Calculated properties

compound	symmetry	system	functional	remark	electron affinity χ [eV]
ordered In0.25Al0.75N	R3m, rhombohedral	(11-20) slab, 6.4 Å thick layer	r2SCAN	-	3.75
As1 Ga1 In1 Sb1	P222_1, orthorhombic	(110) slab, 17.3 Å thick layer	r2SCAN	-	4.17
CuSnBiTe3	P21/m	(010) surface, 8.5 Å film	r2SCAN	-	3.93
As1 Ga1 In1 P1	Pmm2, orthorhombic	(010) slab, 10.2 Å thick layer	HISS	-	4.06
F6 In1 Rh1	C2/m, monoclinic	freestanding sheet, 3-layer slab	LDA	-	5.99
BaBi2O4	C2/m	sheet, 1 layer	rVV10	-	1.93
In1 Sb1 Se3	P3m1, trigonal	freestanding sheet, 2-layer slab	LDA	doubtful	4.53
MgHN	Ama2	(110) surface, 7.0 Å film	HISS	-	1.84